crystal; symmetry; system; functional; remark; ionisation energy [eV]; measured
SnMgGe2O6; R3; 2D form, 3L; rVV10; doubtful; 5.35; -
CaCsSbCl6; P312; (11-20) facet, film 14.0 angstroms in thickness; PBEsol+D3(BJ); -; 6.69; -
SnCsS3; -; (110)-cut slab, thickness ~7 Å, O replacing the outermost S atoms; TM; -; 4.76; -
GaSe; C2/m; 2D form, 2L; HSE06+D3(BJ); -; 5.97; GaSe (phase not stated): ionisation energy = 5.4 eV
ZnCd2Se3; P31m; (10-10) facet, film 18.8 angstroms in thickness; HISS; -; 6.60; -
InPS2Se2; C2; (1 0 0) facet, film 11.8 angstroms in thickness; DFT (PBEsol); -; 5.94; -
GaHgTeI; -; 2D form; DFT (PBEsol); doubtful; 5.56; -
ordered Cd0.2Hg0.8S; Cm; (0 1 0) facet, film 8.3 angstroms in thickness; DFT (PBEsol); -; 5.63; -
MgBaO2; Pnma; (0 0 1) facet, film 6.0 angstroms in thickness; HISS+SOC; -; 6.20; -
GaIn5Sb6; C2; (1 0 0) facet, film 13.7 angstroms in thickness; r2SCAN meta-GGA; -; 4.71; -
ordered PbS0.2Se0.6Te0.2; I4mm; (1 0 0) facet, film 6.5 angstroms in thickness; r2SCAN meta-GGA; -; 4.62; -
Hf5SSe8Te; Cm; sheet, 2 layers; DFT-LDA; -; 5.59; -
hexagonal LaBr3; -; (0001) facet, film 11.1 angstroms in thickness; DFT (PBEsol); -; 6.43; -
InB3N4; P3m1; (11-20) facet, film 4.1 angstroms in thickness; DFT (PBEsol); -; 5.00; -
SrO3; Aea2; (1 0 0) facet, film 17.6 angstroms in thickness; HSE12; -; 5.53; -
melilite-type Pr2Be2GeO7; -; (1 0 0) facet, film 3.8 angstroms in thickness; HSE06 hybrid DFT; not the ground state; 5.75; -